Simulation summary

Q: What does r2SCAN, quasi-harmonic to first order give for Ta4Rh2C [Fd-3m]?
A: The αV/3 at room temperature (r2SCAN) is 6.8 ppm/K, the r2SCAN average linear TEC in the range 300–1000 K is 7.3 ppm/K, the average Grüneisen parameter at room temperature (r2SCAN) is 2.12 and the isochoric temperature derivative of pressure at room temperature from r2SCAN is 5.39 MPa/K.